{"compound": "Tm4Si2O7S3", "space_group": "I41/amd", "method": "DFT-HSE06", "heat of formation [eV atom⁻¹]": -3.03}